DFT results

r2SCAN on r2SCAN+rVV10 geometries predicts that a surface Hf atom (bonded to 6 O, and to N of the adsorbate; 3.2 Å below the adsorbate-free surface's top heavy atom) beside intact adsorbed BuNH2 on amorphous HfO2 with 6.7 OH per nm² (coverage 0.84 per nm²) (remark: one small patch, and a learned potential made the glass) has an atoms-in-molecules (AIM) charge on Hf in the ground state of 2.62 e and a final-state partial charge on Hf from Bader analysis, including the charge of the core hole of 2.76 e.